When Ta5Nb5Si6 (I-4) is calculated with MACE-MPA-0 (machine-learned potential), the formation energy per atom is -0.7 eV atom⁻¹.
We ran PET-OMat-S (machine-learned potential) on L10 CoNi and found that its formation energy per atom is 0.0 eV atom⁻¹.
We ran MACE-MPA-0 (machine-learned potential) on LiCuO$_{2}$ (R$\bar{3}$m) (remark: not the ground state) and found that its formation energy per atom is -1.1 eV atom⁻¹.
When Sr$_{2}$ZrTiO$_{6}$ (P4mm) is calculated with GGA-PBE, the formation energy per atom is -3.2 eV atom⁻¹.
We ran PBE+U on Ho$_{4}$Gd$_{8}$Fe$_{2}$Hg$_{3}$ (I4/mmm) and found that its formation energy per atom is -0.2 eV atom⁻¹.
When BiSbSTe$_{2}$ (R3m) is calculated with SevenNet-0+D3(BJ) (machine-learned potential), the formation energy per atom is -0.3 eV atom⁻¹.
We ran r²SCAN on HfZr (Pm$\bar{3}$m) and found that its formation energy per atom is 0.2 eV atom⁻¹.
We ran MACE-MPA-0 (machine-learned potential) on gadolinium hexaboride (Pm$\bar{3}$m) and found that its formation energy per atom is -0.5 eV atom⁻¹.
When SrHfSe3 (Pm-3m) is calculated with LAK, the formation energy per atom is -1.6 eV atom⁻¹.
We ran DFT-LDA on RuCoNi (I4mm) (remark: doubtful: it includes the strain energy of another functional's geometry) and found that its formation energy per atom is 0.1 eV atom⁻¹.
When Lu2GaAlO6 (Cm) is calculated with GGA-PBE, the formation energy per atom is -2.9 eV atom⁻¹.
When TiVSi2 (Pmmm) is calculated with GGA-PBE, the formation energy per atom is -0.4 eV atom⁻¹.
We ran GGA-PBEsol on TaAsO (P2$_{1}$/c) and found that its formation energy per atom is -1.3 eV atom⁻¹.
When LiRu3S6 (P-3m1) is calculated with RPBE (remark: doubtful: it includes the strain energy of another functional's geometry), the formation energy per atom is -0.2 eV atom⁻¹.
We ran GGA-PBE on Al$_{2}$SiO$_{5}$ (C2/c) and found that its formation energy per atom is -2.8 eV atom⁻¹. Experimentally, Al2SiO5 (sillimanite, Pnma) has a formation enthalpy of -2586.1 kJ/mol, or -3.3504 eV/atom (298.15 K).
We ran r²SCAN on WTiS$_{3}$Se (P3m1) (remark: doubtful: it includes the strain energy of another functional's geometry) and found that its formation energy per atom is -1.0 eV atom⁻¹.
When CdZnSSe (Pmm2) is calculated with GGA-PBE, the formation energy per atom is -0.7 eV atom⁻¹.
We ran PBE+D3(BJ) on TaSTe (P$\bar{6}$m2) and found that its formation energy per atom is -0.7 eV atom⁻¹.
We ran r²SCAN on ZnTiCS (R3m) and found that its formation energy per atom is -0.3 eV atom⁻¹.
We ran PBE+U on BaHoMn$_{2}$O$_{6}$ (Cmmm) and found that its formation energy per atom is -2.7 eV atom⁻¹.
When CdHg$_{2}$Te$_{3}$ (Imm2) is calculated with MACE-MPA-0 (machine-learned potential), the formation energy per atom is -0.3 eV atom⁻¹.
We ran GGA-PBEsol on LuScInN$_{3}$ (Imm2) (remark: doubtful) and found that its formation energy per atom is -1.3 eV atom⁻¹.
We ran GGA-PBEsol on PdNi$_{5}$Al$_{6}$ (C2/m) and found that its formation energy per atom is -0.7 eV atom⁻¹.
We ran GGA-PBEsol on In$_{3}$AsSb$_{2}$ (I$\bar{4}$m2) and found that its formation energy per atom is -0.1 eV atom⁻¹.